Simulation summary

* PuPt3 (Pm-3m): r²SCAN electric field gradient V_zz at Pt -14.9 ×10²¹ V/m², Pt quadrupolar asymmetry parameter η_Q 0.00
* CsHgSbTe3 (Cmc21): r²SCAN+rVV10 shifted to the HSE06 gap photon energy at which the direct absorption coefficient reaches 10 μm⁻¹ 1.88 eV
* hexagonal Zr₄AuSnC₂ (P6̄m2, No. 187): r²SCAN electric field gradient V_zz at C 0.10 ×10²¹ V/m²
* triclinic C₁₄H₁₅Cl₂N₃Zn (P1̄, No. 2): r²SCAN+rVV10 shifted to the HSE06 gap refractive index at 589 nm 2.95